Simulation summary

Compound & System & Functional & Remark & Bader charge of Hf (ground state) [e] & Bader charge of Hf (with the core hole, counting its charge) [e] \\
\hline
hydroxylated monoclinic HfO2(-111), with 2.3 terminal OH and 2.3 bridging OH per nm² & surface Hf atom (bonded to 5 O, and to F of the adsorbate; 2.0 Å below the adsorbate-free surface's top heavy atom) beside reacted NF3 (split into FN (on O) and 2 × F (on Hf)), coverage 0.76 per nm² & r²SCAN on r²SCAN+rVV10 geometries & other products may be lower & 2.62 & 2.77 \\